At the DFT (r2SCAN) level, WIr₅ [Amm2] ((100) plane strained biaxially by +2.4%) shows a V/N of 15.0 Å³ per atom.

According to GFN1-xTB (tight binding), MoW₂S₄Se₂ [P3̄m1] has a density of states N(E) averaged over approximately EF ± 0.2 eV of 0.428 states/eV per atom.

At the DFT-PBEsol level, HgAsP [P3m1] shows a density of states N(E) averaged over approximately EF ± 0.2 eV of 0.160 states/eV per atom, a ⟨vF⟩ of 6.231 10⁵ m/s, a G_Hill of 10.54 GPa, a Hill-averaged Young's modulus of 27.46 GPa, an elastic tensor component C11 of 92.17 GPa and an elastic tensor component C12 of 21.77 GPa.

At the DFT (r2SCAN) level, Cd6TiO8 [Fm-3m] (at 4 GPa) shows a directionally averaged hole effective mass (harmonic mean) of 0.857 m0.

According to SevenNet-0 (machine-learned potential), Pb₂GeS₃ [Amm2] has a V/N of 25.5 Å³ per atom.

At the DFT (r2SCAN) level, cubic Laves phase UIr₂ shows a density of states N(E) averaged over approximately EF ± 0.2 eV of 1.299 states/eV per atom, a spin polarization P close to the Fermi level of 28.56 % and a largest local magnetic moment (spin contribution) of 2.076 μ_B.

At the DFT (LDA) level, Pd5Ag [C2/m] (+1% biaxial strain in the (001) plane) shows a V/N of 14.6 Å³ per atom.

According to DFT-PBEsol, Y₂CuGe₆ [Amm2] (-2% [010] uniaxial strain) has a V/N of 18.7 Å³ per atom.

According to GAM, Ge₂MoTe₄ [C2/m] has a V/N of 33.1 Å³ per atom.

According to optB88-vdW, SrCuF4 [I41/a] has a magnetic moment of 0.17 μ_B/atom.

According to OFR2, BaTiSb₂ [Cmcm] has a ΔHf of -0.73 eV/atom.

According to hybrid DFT (HSE06), Ge3SiC4 [P-6m2] (+2% uniaxial strain along [11-20], other dimensions held) has a calculated direct band gap of 2.204 eV.